{"formula": "PtCo₂Nb", "sg": "P4/mmm, #123", "xc": "SevenNet-0 (machine-learned potential)", "lowest optical phonon frequency at Γ (imaginary shown as negative) [cm-1]": 59.76}
{"formula": "Nb₂TaHf₂C₅", "sg": "C2/m, #12", "xc": "PET-OMat-S (machine-learned potential)", "lowest optical phonon frequency at Γ (imaginary shown as negative) [cm-1]": 123.7}
{"formula": "TiO2", "sg": "Fm-3m", "case": "on the lattice of HfO2", "xc": "DFT-PBEsol", "lowest optical phonon frequency at Γ (imaginary shown as negative) [cm-1]": -239.4}
{"formula": "tellurium-I", "xc": "DFT-PBEsol", "lowest optical phonon frequency at Γ (imaginary shown as negative) [cm-1]": 81.60}
{"formula": "InSe", "sg": "R3m", "case": "+1.5% biaxial strain in the (0001) plane", "xc": "PBE+D3", "lowest optical phonon frequency at Γ (imaginary shown as negative) [cm-1]": 39.14}
{"formula": "TiNiAl2", "sg": "I4/mmm", "case": "+4.5% uniaxial strain along [001]", "xc": "MACE-MPA-0 (machine-learned potential)", "lowest optical phonon frequency at Γ (imaginary shown as negative) [cm-1]": 139.1}
{"formula": "Al₄PtAu", "sg": "Cccm, #66", "xc": "PET-OMat-S (machine-learned potential)", "lowest optical phonon frequency at Γ (imaginary shown as negative) [cm-1]": 31.24}
{"formula": "WO3", "sg": "P4/nmm", "case": "+3% uniaxial strain along [110]", "xc": "DFT-PBE", "lowest optical phonon frequency at Γ (imaginary shown as negative) [cm-1]": -346.5}
{"formula": "WTaN", "sg": "P3m1, #156", "xc": "PET-OMAD-S (machine-learned potential)", "lowest optical phonon frequency at Γ (imaginary shown as negative) [cm-1]": 82.64}
{"formula": "SiGe", "sg": "P3m1, #156", "xc": "DFT (LDA)", "lowest optical phonon frequency at Γ (imaginary shown as negative) [cm-1]": 57.74}
{"formula": "Zn4SSe2Te", "sg": "P3m1", "xc": "PET-MAD-S 1.6 (machine-learned potential)", "lowest optical phonon frequency at Γ (imaginary shown as negative) [cm-1]": 42.91}
{"formula": "AlCuAg", "sg": "P3m1, #156", "case": "under an applied pressure of 9 GPa", "xc": "PET-OMat-S (machine-learned potential)", "lowest optical phonon frequency at Γ (imaginary shown as negative) [cm-1]": 77.62}
{"formula": "CdHgZn2Te4", "sg": "R3m", "xc": "Stillinger-Weber (force field)", "lowest optical phonon frequency at Γ (imaginary shown as negative) [cm-1]": 30.80}
{"formula": "LaLi2In", "sg": "Fm-3m", "case": "at 0.5 GPa", "xc": "PET-OMat-S (machine-learned potential)", "lowest optical phonon frequency at Γ (imaginary shown as negative) [cm-1]": 95.59}
{"formula": "PbSi₂N₄", "sg": "I-42d, #122", "xc": "GFN1-xTB (tight binding)", "lowest optical phonon frequency at Γ (imaginary shown as negative) [cm-1]": 86.54}
{"formula": "In₃PSb₂", "sg": "I-4m2, #119", "xc": "DFT-PBE", "lowest optical phonon frequency at Γ (imaginary shown as negative) [cm-1]": 36.31}
{"formula": "AlB2-type titanium diboride", "case": "-2% (11-20) biaxial strain", "xc": "SevenNet-0 (machine-learned potential)", "lowest optical phonon frequency at Γ (imaginary shown as negative) [cm-1]": 362.4}
{"formula": "GaSe", "case": "sheet, -0.8% biaxial strain in its plane", "xc": "DFT-PBE", "lowest optical phonon frequency at Γ (imaginary shown as negative) [cm-1]": 53.59}
{"formula": "SnHf₃O₈", "sg": "P-43m, #215", "xc": "BLYP", "lowest optical phonon frequency at Γ (imaginary shown as negative) [cm-1]": 96.70, "orientationally averaged electronic relative permittivity εr,∞": 5.127, "directionally averaged long-wavelength refractive index": 2.264, "double refraction (ne − no)": 0.000}
{"formula": "LiKTe", "sg": "P4/nmm, #129", "case": "-2% (001) biaxial strain", "xc": "SevenNet-l3i5 (machine-learned potential)", "lowest optical phonon frequency at Γ (imaginary shown as negative) [cm-1]": 58.66}
{"formula": "carbon", "case": "atomically thin sheet, uniaxially strained in-plane by +1%, normal to a shortest lattice vector, remaining dimensions unchanged", "xc": "DFT (LDA)", "lowest optical phonon frequency at Γ (imaginary shown as negative) [cm-1]": 894.7}
{"formula": "ZrHfS₂Se₂", "case": "atomically thin sheet, biaxially strained in plane by +1%", "xc": "DFT-PBE", "lowest optical phonon frequency at Γ (imaginary shown as negative) [cm-1]": 52.91}
{"formula": "SnSiTe₂F₂", "sg": "Pmn2₁, #31", "xc": "DFT (LDA)", "remark": "doubtful", "lowest optical phonon frequency at Γ (imaginary shown as negative) [cm-1]": 17.37}
{"formula": "Ga4N", "sg": "Pm-3m", "xc": "PET-OMat-S (machine-learned potential)", "lowest optical phonon frequency at Γ (imaginary shown as negative) [cm-1]": -140.3}